Computed values

CH3CH2OH* → CH2CH2OH* + H* on Rh(111) precovered with 3.0 PF3/nm², in-plane cell area 1.01 nm² / r2SCAN+rVV10//rev-vdW-DF2 (remark: the same calculation in rev-vdW-DF2 missed its lab check on clean surfaces' barriers; the slab's lower magnetic state isn't used) / barrier height from the adsorbed reactant to the transition state 0.60 eV / Ea of the reverse step, with the products adsorbed apart as the reference 0.71 eV / transition-state energy relative to that on the clean surface, both referenced to the gas phase -0.12 eV
diamond-cubic Ge (Fd-3m), N on Ge's site next to Si on Ge's site, at the measured lattice, charge 0, spin 1/2, about Cs symmetry, nucleus: Ge with 4 Ge at 2.45 Å, 4.0 Å from the atom with the most spin / r2SCAN on HSE06 geometries (remark: the isotropic part lacks core polarization) / isotropic hyperfine coupling A_iso of the ⁷³Ge nucleus -16.1 MHz / ⁷³Ge anisotropic hf coupling A_aniso (A∥ = A_iso + 2A_aniso) -2.13 MHz